1. TiTaNb2Ru4 [Amm2]: LDA density of states within about 0.2 eV of the Fermi level 0.940 states/eV per atom
2. SiC (silicon carbide) [Cm]: GFN1-xTB (tight binding) density of states within about 0.2 eV of the Fermi level 0.201 states/eV per atom
3. MgCdGa [I-4m2]: GGA-PBE density of states within about 0.2 eV of the Fermi level 0.431 states/eV per atom, mean Fermi velocity 11.01 10⁵ m/s
4. Hf2Ti3N5 [C2/m], -2.4% biaxial strain in the (001) plane, other dimensions held: WC density of states within about 0.2 eV of the Fermi level 0.378 states/eV per atom, energy relative to the unstrained cell 26.66 meV/atom, mean in-plane stress, positive in tension -18.36 GPa
5. Ru2B3 [P63/mmc], +2% biaxial strain in the (10-10) plane: vdW-DF2 density of states within about 0.2 eV of the Fermi level 0.266 states/eV per atom, energy relative to the unstrained cell 12.34 meV/atom, mean in-plane stress, positive in tension 9.586 GPa
6. TaNb2C3 [P-6m2], fixed TaNb2N3 cell: GGA-PBEsol density of states within about 0.2 eV of the Fermi level 0.711 states/eV per atom
7. Zr3S4 [Cmmm], biaxially strained by +3% in the (100) plane: GFN1-xTB (tight binding) density of states within about 0.2 eV of the Fermi level 3.652 states/eV per atom, mean in-plane stress, positive in tension 2.295 GPa
8. PtCu4 [R-3m], +1% biaxial strain in the (0001) plane: GGA-PBEsol density of states within about 0.2 eV of the Fermi level 0.340 states/eV per atom, energy relative to the unstrained cell 2.652 meV/atom, mean in-plane stress, positive in tension 3.448 GPa
9. TiNbO4 [I-4m2], +0.8% uniaxial strain along [110]: TPSS density of states within about 0.2 eV of the Fermi level 0.519 states/eV per atom, spin polarisation near the Fermi level 73.23 %, largest spin moment on one atom 0.471 μB
10. CoV2RuO6 [R3], biaxially strained by -1% in the (0001) plane: GGA-PBEsol density of states within about 0.2 eV of the Fermi level 0.509 states/eV per atom, spin polarisation near the Fermi level 96.96 %, largest spin moment on one atom 0.968 μB
11. Ta2Nb2AsBi3 [C2], +2% biaxial strain in the (001) plane: GGA-PBEsol density of states within about 0.2 eV of the Fermi level 0.296 states/eV per atom
12. HfZrSn2Se8, free-standing 2D crystal, biaxial strain ε∥ = +1.5%: GGA-PBEsol (remark: doubtful) density of states within about 0.2 eV of the Fermi level 0.192 states/eV per atom
13. α-NiS [P63/mmc]: RPBE density of states within about 0.2 eV of the Fermi level 0.699 states/eV per atom, mean Fermi velocity 3.351 10⁵ m/s
14. Se (selenium) [Pm-3m]: GGA-PBEsol density of states within about 0.2 eV of the Fermi level 0.497 states/eV per atom, mean Fermi velocity 15.88 10⁵ m/s
15. GeInSbSe4 [I-4m2]: GGA-PBEsol density of states within about 0.2 eV of the Fermi level 0.227 states/eV per atom
16. AgAl4 [P-6m2]: r²SCAN density of states within about 0.2 eV of the Fermi level 0.345 states/eV per atom
17. VTiCN [P4/mmm]: PW91 density of states within about 0.2 eV of the Fermi level 0.539 states/eV per atom, mean Fermi velocity 4.861 10⁵ m/s
18. PtPdGeSi [Pmn21], ε_[001] = +2%, uniaxial: LDA density of states within about 0.2 eV of the Fermi level 0.258 states/eV per atom
19. Fe6AlSbN2 [Fm-3m]: GGA-PBE density of states within about 0.2 eV of the Fermi level 0.977 states/eV per atom, spin polarisation near the Fermi level -43.61 %, largest spin moment on one atom 1.841 μB
20. MnSn2 (manganese distannide) [I4/mcm]: GGA-PBEsol density of states within about 0.2 eV of the Fermi level 0.535 states/eV per atom, spin polarisation near the Fermi level -33.33 %, largest spin moment on one atom 2.216 μB [lab value: ordered moment = 2.33 μB (tetragonal, for Mn, 4.2 K)]
21. PtPb4 [Ccce]: rev-vdW-DF2 density of states within about 0.2 eV of the Fermi level 0.452 states/eV per atom
22. FePtLiNi [Pmmm]: GGA-PBE density of states within about 0.2 eV of the Fermi level 0.711 states/eV per atom, mean Fermi velocity 3.459 10⁵ m/s, spin polarisation near the Fermi level -61.67 %, largest spin moment on one atom 3.012 μB
23. Pt2Pd3Ge2Si3 [P3m1]: WC density of states within about 0.2 eV of the Fermi level 0.407 states/eV per atom
24. Li2F [P-3m1], +1.6% [11-20] uniaxial strain, lateral dimensions fixed: GGA-PBE (remark: doubtful) density of states within about 0.2 eV of the Fermi level 0.138 states/eV per atom